PET-OMat-S (machine-learned potential) predicts that HfMo₂CN₂ (P3m1) has a shear modulus (Hill average) of 86.52 GPa, a Young's modulus (Hill average) of 235.3 GPa, an elastic constant C11 of 455.2 GPa, an elastic constant C12 of 178.4 GPa, an elastic constant C13 of 216.3 GPa and an elastic constant C33 of 381.4 GPa.
r²SCAN gives Nb₄VSi (P4/mcc) a density of states within about 0.4 eV of the Fermi level of 1.046 states/eV per atom.
PBE+D3(BJ) predicts that Au₃Ag₄In₅ (P3m1) has an energy of formation of 0.04 eV/atom.
revPBE gives LuScO₂Br₂ (P4mm) (ε_biax = -2.4% in the (001) plane) a computed smallest direct gap of 4.019 eV.